Simulation summary

LAK on r²SCAN geometries predicts that an In atom (bonded to 5 O at 2.06 to 2.22 Å) in amorphous InGaZnO4 (defect-free, melt-quenched sample 2) (remark: such values missed their lab check, which had only other elements; a learned potential made the glass) has a ¹¹⁵In NMR quadrupolar coupling parameter C_Q of -161 MHz.